With SCAN+rVV10, we obtain for Na₃Li₂RuO₄ in C2, No. 5 (remark: doubtful: it includes the strain energy of another functional's geometry) a ΔH_mix relative to Li₅RuO₄ (C2/m) and Na₅RuO₄ (C2/m) of 64.16 meV/atom.